DFT results

formula; system; theory; remark; result
amorphous In-Ga-Zn-O (In:Ga:Zn = 2:3:1); "Ga atom (neighbours O at 1.82, 1.91 and 1.92 Å; H at 1.61 Å; nearest metal Ga at 2.87 Å; 1.62 Å from the defect) at an O vacancy holding one H (charge +1; as H on metal; the missing O was bonded to 2 Ga and 1 Zn; nearest metals Ga at 1.7 Å, Ga at 1.7 Å, Zn at 2.6 Å, Ga at 3.5 Å and Zn at 3.5 Å)"; r2SCAN; "such values missed their lab check; a learned potential made the glass; includes a lasting rearrangement of the glass"; "C_Q(⁷¹Ga) -16.4 MHz; ηQ 0.83"
amorphous InGaO_x (In/Ga = 2/1); "Ga atom (neighbours O at 1.89, 1.89, 1.94, 2.04 and 2.04 Å; nearest metal Ga at 3.08 Å; 3.77 Å from the defect) at interstitial H (charge +1; as a hydroxyl; nearest metals In at 2.6 Å, In at 2.8 Å, In at 2.8 Å, Ga at 3.3 Å and In at 3.6 Å)"; r2SCAN; "such values missed their lab check; a learned potential made the glass"; "C_Q(⁷¹Ga) 20.3 MHz; ηQ 0.66"
glassy Ga2O3; Ga atom (bonded to 5 O at 1.88 to 2.00 Å) (the higher in coupling of 2 such), pristine structure from quench run 5; HSE06 on r2SCAN geometries; "such values missed their lab check; a learned potential made the glass; the sign means little, as η is near 1"; C_Q(⁷¹Ga) 21.3 MHz
amorphous InGaO_x (In/Ga = 1/5); "Ga atom (bonded to 5 O; to 4 O without the defect; 2.41 Å from the defect) at interstitial H (charge +1; as a hydroxyl; nearest metals Ga at 2.4 Å, Ga at 2.6 Å, Ga at 2.7 Å, In at 2.8 Å and In at 2.9 Å)"; LAK on r2SCAN geometries; "such values missed their lab check; a learned potential made the glass; the sign means little, as η is near 1"; C_Q(⁷¹Ga) -17.6 MHz
amorphous InGaO_x (In/Ga = 1/2); Ga atom (bonded to 4 O at 1.83 to 1.87 Å) (the lower in coupling of 2 such), pristine structure from quench run 7; HSE06 on r2SCAN geometries; "such values missed their lab check; a learned potential made the glass"; C_Q(⁷¹Ga) 11.0 MHz
amorphous GaZnO_x (Ga/Zn = 2/1); "Ga atom (bonded to 4 O; 3.33 Å from the defect) at interstitial H (charge -1; as a hydroxyl; nearest metals Ga at 2.5 Å, Zn at 2.5 Å, Ga at 2.5 Å, Ga at 2.7 Å and Ga at 2.8 Å)"; LAK on r2SCAN geometries; "such values missed their lab check; a learned potential made the glass; metals trap two of the electrons"; C_Q(⁷¹Ga) -7.4 MHz
amorphous GaZnO_x (Ga/Zn = 5/1); "Ga atom (bonded to 4 O; 2.47 Å from the defect) at interstitial H (charge -1; as a hydroxyl; nearest metals Ga at 2.4 Å, Ga at 2.5 Å, Ga at 2.6 Å, Ga at 2.6 Å and Ga at 2.9 Å)"; r2SCAN; "such values missed their lab check; a learned potential made the glass; metals trap two of the electrons; includes a lasting rearrangement of the glass"; "C_Q(⁷¹Ga) -30.5 MHz; ηQ 0.40"
amorphous In-Ga-Zn-O (In:Ga:Zn = 1:4:1); Ga atom (bonded to 4 O at 1.84 to 1.89 Å) (the lower in coupling of 2 such), pristine structure from quench run 3; HSE06 on r2SCAN geometries; "such values missed their lab check; a learned potential made the glass"; C_Q(⁷¹Ga) 10.5 MHz
amorphous GaZnO_x (Ga/Zn = 1/1); "Ga atom (bonded to 4 O; 2.38 Å from the defect) at interstitial H (charge +1; as a hydroxyl; nearest metals Ga at 2.4 Å, Ga at 2.5 Å, Zn at 2.8 Å, Zn at 2.8 Å and Ga at 3.0 Å)"; HSE06 on r2SCAN geometries; "such values missed their lab check; a learned potential made the glass; the sign means little, as η is near 1"; C_Q(⁷¹Ga) 9.1 MHz
amorphous In-Ga-Zn-O (In:Ga:Zn = 1:1:2); Ga atom (bonded to 4 O at 1.81 to 1.88 Å), pristine structure from quench run 7; r2SCAN; "such values missed their lab check; a learned potential made the glass"; "C_Q(⁷¹Ga) -7.7 MHz; ηQ 0.07"
amorphous Ga-Zn oxide (Ga:Zn = 1:5); "Ga atom (with a share of the trapped electrons; neighbours O at 1.92, 2.01 and 2.02 Å; nearest metal Zn at 2.70 Å; 1.53 Å from the defect) at an O vacancy holding one H (charge -1; as H on metal; the missing O was bonded to 1 Ga and 2 Zn; nearest metals Ga at 1.5 Å, Zn at 1.5 Å, Zn at 1.9 Å, Zn at 3.1 Å and Zn at 3.2 Å)"; r2SCAN; "such values missed their lab check; a learned potential made the glass; it may ionize in a larger cell; metals trap two of the electrons, and in HSE06 such forms are almost never as stable as charge +1"; "C_Q(⁷¹Ga) -27.0 MHz; ηQ 0.24"
amorphous Ga-Zn oxide (Ga:Zn = 1:2); "Ga atom (bonded to 4 O; 3.38 Å from the defect) at an O vacancy holding two H (charge +2; as one H on metal and a hydroxyl; the missing O was bonded to 1 Ga and 3 Zn; nearest metals Zn at 1.7 Å, Zn at 2.0 Å, Zn at 2.9 Å, Ga at 3.0 Å and Zn at 3.1 Å)"; r2SCAN; "such values missed their lab check; a learned potential made the glass; includes a lasting rearrangement of the glass"; "C_Q(⁷¹Ga) 16.1 MHz; ηQ 0.45"